Calculated properties

When C24H20O4PRe [I-4] is calculated with r2SCAN+rVV10, the distance to the next valence band is 0.00 eV.
When InThH [Cmcm] is calculated with DFT-r2SCAN, the states at the Fermi level per eV per atom of its element (Th 6d) is 0.52, the states at the Fermi level per eV per atom of its element (Th 5f) is 0.20, the states at the Fermi level per eV per atom of its element (In 5s) is 0.014, the states at the Fermi level per eV per atom of its element (In 5p) is 0.11 and the states at the Fermi level per eV per atom of its element (H 1s) is 0.012.
When Sn6Co4Zr [I-42m] is calculated with DFT-r2SCAN, the mean Bader charge (Zr) is 1.46 e, the mean Bader charge (Co) is -0.54 e and the mean Bader charge (Sn) is 0.11 e.
We ran r2SCAN+rVV10 on MoNb2Se6 [C2/m] and found that its electrons per atom (filled shells, Nb 4d) is 4.0, its electrons per atom (filled shells, Mo 4d) is 5.3, its band centre from the Fermi level (filled shells, Mo 4d) is -2.66 eV, its electrons per atom (filled shells, Se 4p) is 4.3 and its band centre from the Fermi level (filled shells, Se 4p) is -3.17 eV.
We ran DFT-r2SCAN on LiTlGeF6 [P312] and found that its calculated band gap is 5.47 eV.
We ran DFT-r2SCAN on RuMg2B6 [Pbam] and found that its field gradient Vzz (Ru) is 5.21 ×10²¹ V/m², its field gradient's asymmetry (Ru) is 0.58, its quadrupole coupling size (Ru) is 58.0 MHz and its highest NQR line (Ru) is 16.4 MHz.
When In2Ba3As4 [C2/c] is calculated with DFT-r2SCAN, the r2SCAN gap without the coupling is 1.19 eV.
When Al3V2 [P4/m] is calculated with DFT-r2SCAN, the reflectance (450 nm) is 46 %, the reflectance (550 nm) is 48 %, the reflectance (633 nm) is 51 % and the reflectance (650 nm) is 52 %.
When MoVEu2O8 [I-4] is calculated with DFT-HSE06, the calculated gap of one spin is 4.61 eV.
When BaLa3Mn4O12 [Pmm2] is calculated with r2SCAN+U, the magnetic moment is 0.75 μB/atom.
We ran DFT-r2SCAN on CrNbZr [Imma] and found that its electrons per atom (filled shells, Zr 4d) is 2.9, its band centre from the Fermi level (filled shells, Zr 4d) is -1.34 eV, its electrons per atom (filled shells, Nb 4d) is 4.4, its band centre from the Fermi level (filled shells, Nb 4d) is -1.67 eV, its electrons per atom (filled shells, Cr 3d) is 5.0 and its band centre from the Fermi level (filled shells, Cr 3d) is -1.81 eV.
We ran r2SCAN+rVV10 on Rb2SrPuBr8 [P2/m] and found that its formation energy is -1.88 eV/atom.
When IrMoVTi [F-43m] is calculated with DFT-r2SCAN, the mean Bader charge (Ti) is 1.39 e, the mean Bader charge (V) is 1.04 e, the mean Bader charge (Mo) is -0.32 e and the mean Bader charge (Ir) is -2.11 e.
When Ir2Ni3 [R-3m] is calculated with DFT-r2SCAN, the magnetisation is 0.67 T and the spin polarisation at Fermi level is -36 %.
We ran DFT-r2SCAN on CePaS4 [I41/amd] and found that its mean Bader basin volume (Ce) is 19.3 Å³, its mean Bader basin volume (Pa) is 18.7 Å³ and its mean Bader basin volume (S) is 26.0 Å³.
We ran DFT-r2SCAN on CoFe14Si [Cmmm] and found that its elastic constant (C11) is 213 GPa, its elastic constant (C12) is 158 GPa, its elastic constant (C13) is 146 GPa, its elastic constant (C22) is 315 GPa, its elastic constant (C23) is 69.8 GPa and its elastic constant (C33) is 322 GPa.